According to r2SCAN+rVV10, the reaction Ru(dmbd)(CO)3 → Ru(dmbd)(CO)2* + CO* (dissociative adsorption; dmbd = 2,3-dimethylbutadiene) on Pt(111), with a quarter layer of O in fcc hollows (2×2) (1.07 nm² cell) has a Bader atomic charge Q(Pt) of the reacting atom in the transition-state structure of 0.10 e, a Bader atomic charge Q(Ru) of the reacting atom in the transition-state structure of 0.77 e and a Bader atomic charge Q(C) of the reacting atom in the transition-state structure of 1.03 e.